First-principles data

crystal	symmetry	case	functional	calculated bandgap energy [eV]	measured
ferroelectric LiNbO3	R3c	-2% biaxial strain in the (0001) plane	LC-ωPBE	10.51	unstrained LiNbO3 (R3c): band gap 4.0 eV (approximate value)